Calculated properties

ordered PbHf0.5Zr0.5O3 in R3m, No. 160
functional: vdW-DF-cx
remark: doubtful
directionally averaged hole effective mass (harmonic mean): 0.943 m_e